formula  space group  system  theory  result
R-phase Mg23Al30  -  -  r2SCAN meta-GGA  density 2.27 g/cm³; energy above competing phases 1 meV/atom; cohesive energy 2.79 eV/atom; states at Fermi level 0.39 per eV per atom
CdSnAsP  I2_12_12_1  -  HSE06 with spin-orbit coupling  theoretical band gap 0.69 eV
HgZn2Te3  Cc  (010) surface  r2SCAN+rVV10  adsorption energy of whole H2S in the try's functional -0.68 eV
Ba4Nb14O23  Cmmm  (100) surface  r2SCAN meta-GGA  work function 2.09 eV